First-principles data

Rb2KTcO4 (rubidium potassium technetium oxide) (I-4), 7.5 GPa
functional: DFT (LDA)
average volume per atom: 16 A^3/atom

Mg3Zn2O5 (magnesium zinc oxide) (Immm), 6 GPa
functional: rigid-ion Morse (force field)
average volume per atom: 9 A^3/atom

ZnCdSe2 (zinc cadmium selenide) (P3m1), superlattice with a 4 + 4 repeat
functional: DFT (r2SCAN)
average volume per atom: 26 A^3/atom

PtCs2F4Cl2 (I4/mmm), uniaxial [001] strain of -2%
functional: PET-MAD-S 1.6+D3(BJ) (machine-learned potential)
average volume per atom: 22 A^3/atom

SrCuAs (strontium copper arsenide) (P6_3/mmc)
functional: DFT (r2SCAN)
average volume per atom: 22 A^3/atom

CdPbSSe (C2/m)
functional: DFT (r2SCAN)
average volume per atom: 25 A^3/atom

Sc6AlGaSi4 (scandium aluminum gallium silicide) (C2/m), (001) in-plane biaxial strain of -1.6%
functional: hybrid DFT (HSE06)
average volume per atom: 18 A^3/atom

NiCo2Si3P6 (C2), (010) in-plane biaxial strain of +1.2%
functional: hybrid DFT (HSE06)
average volume per atom: 16 A^3/atom

CsLiTa2O6 (cesium lithium tantalum oxide) (Pmm2)
functional: DFT (PBEsol)
average volume per atom: 13 A^3/atom

BaCaS2 (R-3m)
functional: SevenNet-l3i5 (machine-learned potential)
average volume per atom: 28 A^3/atom

2H-WTe2
functional: rVV10
average volume per atom: 27 A^3/atom

V-Mo compound V5Mo (P4/mmm)
functional: hybrid DFT (HSE06)
average volume per atom: 13 A^3/atom